- Fe2GeO4 [Fd-3m]: r²SCAN+U computed smallest direct gap 1.65 eV; vs experimental value: optical gap 2.3 eV (spinel, single crystal, approximate, optical absorption edge)
- GaLuO3 [P6_3cm, hexagonal]: r²SCAN mean atomic volume 11.8 Å3/atom
- 1T-ZrSe2 [P-3m1]: optB86b-vdW density 5.49 g cm⁻³, formation energy with respect to competing phases -89 meV per atom; vs experimental value: density 5.48 g/cm³ (hexagonal)
- ClHIn2N2 [P-3m1, trigonal]: HSE06+D3 mean atomic volume 14.7 Å3/atom
- Al8Fe9Nd2 [R-3m, rhombohedral]: r²SCAN (remark: 4f moments left out; the magnetic order is undecided) largest atomic magnetic moment 2.50 Bohr magnetons, saturation magnetisation μ_0M_s 0.77 T, unsigned degree of spin polarisation at EF 5 %, energetic preference for ferromagnetism over the lowest-lying alternative ordering 0.0 meV per magnetic atom
- quaternary Heusler MnCoNiSn [F-43m], (110) surface: RPBE ΔE_C (RPBE) 1.76 eV, ΔE_O (RPBE) -0.08 eV, DFT-RPBE ΔΔE_ads(C − O) 1.84 eV
- CrO3 [Ama2, orthorhombic], P_{Cr}: the study of a defect (r²SCAN+rVV10, along one configuration coordinate) defect Huang-Rhys factor S 9.6
- Mn4Sn3 [Pnma, orthorhombic]: r²SCAN elastic shear modulus 47 GPa, Young's modulus E 112 GPa
- Ga6LaPt [P4/mmm, tetragonal]: r²SCAN K0 94 GPa
- Te5Y4 [I4/m, tetragonal]: r²SCAN density 5.73 g cm⁻³, formation energy with respect to competing phases 13 meV per atom, cohesive energy 4.74 eV/atom, total density of states (TDOS) at EF 0.39 per eV per atom
- Hf2IrRe [P4/mmm, tetragonal]: r²SCAN net magnetization 0.00 μ_B/atom
- HfGe [Pnma], (210) surface, slab: large: the study of adsorption in BEEF-vdW (on RPBE's structures) BEEF-vdW ensemble uncertainty in the O adsorption energy 0.27 eV